Computed values

1. amorphous InGaZnO4 (cooled at 3 K/ps), O atom (neighbours Ga at 1.90 Å (which has 3 O), Zn at 1.97 Å (4 O), In at 2.19 Å (5 O), In at 2.32 Å (5 O); 2.32 Å from the defect) at an O vacancy (charge +1; the missing O was bonded to 1 In, 1 Ga and 2 Zn; nearest metals Ga at 1.6 Å, In at 2.1 Å, Zn at 2.5 Å, Zn at 2.5 Å and Zn at 3.7 Å): HSE06 on r²SCAN geometries (remark: not checked against measurements; a learned potential made the glass; this form is never the stable one in HSE06) isotropic hyperfine interaction constant of the ¹⁷O nucleus -71.2 MHz, principal ¹⁷O hyperfine coupling constant of smallest magnitude -60.4 MHz, intermediate-magnitude principal value of the ¹⁷O hyperfine tensor -60.8 MHz, ¹⁷O HFC tensor principal value of greatest magnitude -92.4 MHz